- Ca2Ge3O8 (C2/m): r2SCAN meta-GGA phononic thermal conductivity κ_ph parallel to the crystallographic a axis at 300 K from the BTE at the r2SCAN level 7.42 W m-1 K-1, component of the lattice thermal conductivity tensor along b at 300 K (DFT-r2SCAN, BTE) 6.07 W m-1 K-1, lattice thermal conductivity along the c axis at 300 K (BTE, r2SCAN) 10.07 W m-1 K-1, phonon mean free path at which the normalized cumulative κ_L reaches 0.5 (BTE with r2SCAN, T = 300 K) 43.2 nm, isotopically pure average lattice thermal conductivity at 300 K (r2SCAN, BTE) 7.70 W m-1 K-1, proportion of heat-carrying phonon scattering due to four-phonon interactions in an r2SCAN BTE calculation at 300 K 5.7 %
- La4Te3Zn (No. 65): r2SCAN meta-GGA average interband ε_2 from 800 to 2500 nm 23.2, volume-normalized absorption cross-section of a small spherical particle in water, averaged over λ = 700–1350 nm 13.1 μm² per μm³, volume-normalized absorption cross-section of a small spherical particle in water, averaged over λ = 400–700 nm 18.8 μm² per μm³
- Ag2AlBSe4 (No. 82): r2SCAN's bands fitted to HSE06's (with spin-orbit coupling) E_g used (HSE06+SOC) 2.35 eV
- AuGdTe2 (No. 12): r2SCAN meta-GGA net spin moment 0.00 μB per atom
- AlPS2Se2 (No. 16): HSE06 hybrid DFT theoretical energy gap 2.50 eV
- Bi2Ca4O (No. 139): r2SCAN+rVV10 with the gap of HSE06, with independent particles k (film, λ = 365 nm) 1.73, film n at 365 nm 3.53
- B2PrRu3 (No. 191): r2SCAN meta-GGA bulk modulus B 227 GPa
- (1-11) O24Sb14W surface (No. 1): r2SCAN meta-GGA surface formation energy 0.13 J/m^2